DFT results

Crystal	Symmetry	Theory	Remark	Result	measured
Cs3MnCl5	I4/mcm	HSE06 hybrid DFT	-	maximum absolute local magnetic moment on Mn (atomic-sphere integration) 4.31 μB	-
Sr2FeGaO5	Cmc21	HSE06 hybrid DFT	-	maximum absolute local magnetic moment on Fe (atomic-sphere integration) 3.84 μB; maximum absolute local magnetic moment on O (atomic-sphere integration) 0.23 μB	-
MnGeF6	R-3	HSE06 hybrid DFT	-	maximum absolute local magnetic moment on Mn (atomic-sphere integration) 4.30 μB	-
C18H16CuNa2O16	P-1	HSE06 hybrid DFT	-	maximum absolute local magnetic moment on Cu (atomic-sphere integration) 0.74 μB	-
manganese pyroantimonate	Fd-3m	HSE06 hybrid DFT	-	maximum absolute local magnetic moment on Mn (atomic-sphere integration) 4.33 μB	-
Mg3FeSi2O8	Pmc21	HSE06 hybrid DFT	-	maximum absolute local magnetic moment on Fe (atomic-sphere integration) 3.47 μB	-
Rb2NaHgF6	I4/m	HSE06 hybrid DFT	-	maximum absolute local magnetic moment on Hg (atomic-sphere integration) 0.37 μB; maximum absolute local magnetic moment on F (atomic-sphere integration) 0.17 μB	-
Sr2Pt3O9	I23	HSE06 hybrid DFT	-	maximum absolute local magnetic moment on Pt (atomic-sphere integration) 0.27 μB; maximum absolute local magnetic moment on O (atomic-sphere integration) 0.12 μB	-
CaCoSnO4	Imma	HSE06 hybrid DFT	-	maximum absolute local magnetic moment on Co (atomic-sphere integration) 2.65 μB	-
ilesite (MnSO4·4H2O)	-	HSE06 hybrid DFT	-	maximum absolute local magnetic moment on Mn (atomic-sphere integration) 4.29 μB	-
Li5Mn3(PO4)4	Pm	HSE06 hybrid DFT	-	maximum absolute local magnetic moment on Mn (atomic-sphere integration) 4.18 μB	-
(NH4)2Fe3(P2O7)2·2H2O	P21/c	HSE06 hybrid DFT	-	maximum absolute local magnetic moment on Fe (atomic-sphere integration) 3.53 μB	-
K3SrNp2O9	P-3m1	HSE06 hybrid DFT	-	maximum absolute local magnetic moment on Np (atomic-sphere integration) 0.98 μB	-
CeSm3N4	Cmmm	HSE06 hybrid DFT	4f moments left out	maximum absolute local magnetic moment on Ce (atomic-sphere integration) 0.78 μB	-
CdUMoO6	P42nm	HSE06 hybrid DFT	-	maximum absolute local magnetic moment on U (atomic-sphere integration) 0.87 μB; maximum absolute local magnetic moment on Mo (atomic-sphere integration) 0.57 μB	-
Ra2CaReO6	Fm-3m	HSE06 hybrid DFT	-	maximum absolute local magnetic moment on Re (atomic-sphere integration) 0.45 μB	-
RbNa2Mn3(P2O7)2Cl	C2/c	HSE06 hybrid DFT	-	maximum absolute local magnetic moment on Mn (atomic-sphere integration) 4.23 μB	-
C12H8CuN2O4	C2/c	HSE06 hybrid DFT	-	maximum absolute local magnetic moment on Cu (atomic-sphere integration) 0.71 μB	-
AgRuO4	I41/a	HSE06 hybrid DFT	-	maximum absolute local magnetic moment on Ru (atomic-sphere integration) 0.36 μB	-
Sr6Ni5O15	R32	HSE06 hybrid DFT	-	maximum absolute local magnetic moment on Ni (atomic-sphere integration) 1.70 μB	-
Ba2LaCrO6	C2/m	HSE06 hybrid DFT	-	maximum absolute local magnetic moment on Cr (atomic-sphere integration) 0.92 μB	-
ordered Rb0.5K0.5CoBr4	P1	HSE06 hybrid DFT	-	maximum absolute local magnetic moment on Co (atomic-sphere integration) 2.87 μB; maximum absolute local magnetic moment on Br (atomic-sphere integration) 0.17 μB	-
BaSmCuO2(BO3)	P4bm	HSE06 hybrid DFT	4f moments left out	maximum absolute local magnetic moment on Cu (atomic-sphere integration) 0.68 μB	-
K3Zn2F8	R-3m	HSE06 hybrid DFT	-	maximum absolute local magnetic moment on F (atomic-sphere integration) 0.12 μB	-
KSrCoBr5	C2/c	HSE06 hybrid DFT	-	maximum absolute local magnetic moment on Co (atomic-sphere integration) 2.63 μB	-
lacunar spinel AlMo4S8	F-43m	HSE06 hybrid DFT	-	maximum absolute local magnetic moment on Mo (atomic-sphere integration) 0.18 μB	-
Sc2N	I41/amd	HSE06 hybrid DFT	-	maximum absolute local magnetic moment on Sc (atomic-sphere integration) 0.18 μB	-
strontium cobaltite	R-3m	HSE06 hybrid DFT	-	maximum absolute local magnetic moment on Co (atomic-sphere integration) 2.62 μB	SrCoO3 (cubic perovskite, Pm-3m): ordered moment = 2.1 μB (polycrystal, for Co, electrochemical synthesis)
Sr2PtRhO6	C2/m	HSE06 hybrid DFT	-	maximum absolute local magnetic moment on Rh (atomic-sphere integration) 0.55 μB	-
KAg2UCl8	P-1	HSE06 hybrid DFT	-	maximum absolute local magnetic moment on U (atomic-sphere integration) 1.07 μB	-
Tl2Mn(SeO4)2·6H2O	P21/c	HSE06 hybrid DFT	-	maximum absolute local magnetic moment on Mn (atomic-sphere integration) 4.28 μB	-
PdGe12Si16P3	P1	HSE06 hybrid DFT	-	maximum absolute local magnetic moment on Pd (atomic-sphere integration) 0.13 μB	-